According to r2SCAN+rVV10, a C atom (bonded to 3 H and C; C-C 1.53 Å; one of 3 alike) of intact adsorbed Hf(NEtMe)4 on (0001) face of ruthenium with 25% of its hcp hollows filled by oxygen in a 2×2 superstructure (coverage 0.57 per nm²) has a bond length C-H of 1.09 Å and a height above the adsorbate-free surface's top heavy atom of 5.0 Å.

According to r2SCAN on HSE06 geometries, the point defect Pt_C in carbon (Fd3̄m) (charge +1, spin 1/2, about C3v symmetry, nucleus: Pt with 7 C at 1.86 to 2.52 Å, part of the defect, 1.86 Å from the atom with the most spin) (remark: transition-metal guests' couplings missed their lab check; the orbital term is left out, and may be large; in a test radical the isotropic part was over 25% off the all-electron value) has an axial ¹⁹⁵Pt hyperfine coupling b (A∥ = a + 2b) of 563 MHz.

According to binary-encounter-Bethe (BEB) theory on G0W0 levels//ωB97X-D3(BJ), gaseous Ni(CO)(PF3) (name: carbonyl(trifluorophosphine)nickel) (remark: not checked against measurements) has an electron-impact ionization rate coefficient (Maxwellian electrons, kT = 2 eV) of 5.1e-16 m³/s, an electron-impact ionization rate coefficient (Maxwellian electrons, kT = 3 eV) of 3e-15 m³/s, an electron-impact ionization rate coefficient (Maxwellian electrons, kT = 5 eV) of 1.6e-14 m³/s and an electron-impact ionization rate coefficient (Maxwellian electrons, kT = 10 eV) of 7.8e-14 m³/s.

According to r2SCAN on r2SCAN+rVV10 geometries, a C atom (bonded to 2 C and Co) of intact adsorbed dicobalt hexacarbonyl tert-butylacetylene on bare β-Si3N4(0001) (coverage 0.67 per nm²) (remark: the surface is metastable, as it has a lower form; partly dissociated, with a bond stretched by over 18%; at best metastable, as a reacted form is lower; a bond of the surface opens) has a Bader charge of C (ground state) of -0.27 e, a Bader charge of C (with the core hole, counting its charge) of -1.08 e and an adsorbate's gain of Bader electrons with the core hole (which overstates the charge transfer) of 0.43.